DFT results

tetragonal AuOsSc₂ (space group No. 123) / HSE06 / single-crystal elastic constant C13 108.0 GPa / single-crystal elastic constant C33 144.3 GPa / single-crystal elastic constant C44 70.55 GPa / VRH Poisson's ratio 0.312 / longitudinal sound velocity v_l (polycrystalline) 4.356 km/s / polycrystalline shear wave velocity 2.279 km/s